Calculated properties

Formula	Case	Theory	Remark	Result
rutile TiO2	film orientation: (101), biaxial strain: +0.5%, SG: P1	DD-PBE0 on r2SCAN+rVV10 geometries	not checked against measurements; its symmetry isn't settled	calculated band gap 3.00 eV
bare W(110) slab	surface W atom (bonded to 10 W, and to O of the adsorbate; 0.1 Å above the adsorbate-free surface's top heavy atom; one of 2 alike) beside intact adsorbed acetylacetone (enol), surface coverage 0.88 nm⁻²	PBEsol ΔSCF on r2SCAN+rVV10 geometries	its lab check passed, but had no case like this	core-level W 4f7/2 binding energy (from the Fermi level, calibrated to one measured line) 31.41 eV; core-level W 4f7/2 binding-energy shift (relative to the substrate's own line) 0.02 eV